First-principles data

Zn2Cd4S3Se3 (space group C2/m) / vdW-DF-cx (remark: doubtful: it includes the strain energy of another functional's geometry) / formation energy from the elements: -0.59 eV/atom
TaRbBr6 (space group R-3m) / PBEsol (remark: doubtful: two programs disagree under PBEsol) / effective mass of electrons: 1.29 m_e
CdCaBaSb2 (space group Cmc21) / PET-OMAD-S (machine-learned potential) / formation energy from the elements: -0.89 eV/atom
GaCrBr2F (space group P4/mmm), spins alternating (001) planes / PBEsol / DOS within ~0.4 eV of E_F: 0.152 states/eV per atom / highest spin moment of any atom: 3.572 Bohr magnetons / energy relative to the FM-initialized state: -37.17 meV per Cr atom
ordered SrNiSn0.5Si1.5 (space group Cm), +1.5% uniaxial strain along [100] / r2SCAN / DOS within ~0.4 eV of E_F: 0.427 states/eV per atom / E_strained − E_unstrained: 1.354 meV/atom / axial stress under uniaxial loading (tensile positive): 1.398 GPa
CsAs4N3O6 (space group P6/mmm) / r²SCAN+D3(BJ) / strong-absorption onset (α = 10 μm⁻¹): 4.194 eV / reflectance at 589 nm: 11.05 % / refractive index at 589 nm: 1.996 / extinction coefficient at 589 nm: 0.000 / refractive index at 193 nm: 2.170 / extinction coefficient at 193 nm: 0.767
Al2RuNiLa (space group P4/nmm) / PET-OMat-S (machine-learned potential) / single-crystal elastic constant C44: 21.14 GPa / isotropic Poisson ratio (VRH): 0.375 / v_L (polycrystal): 4.451 km s⁻¹ / transverse sound velocity v_t of the polycrystalline aggregate: 1.989 km s⁻¹ / θ_D from the mean sound velocity: 252.9 K
GaFeMoC (space group P-3m1) / PBEsol / lowest Γ-point phonon frequency excluding acoustic modes (imaginary reported as negative): 77.89 cm-1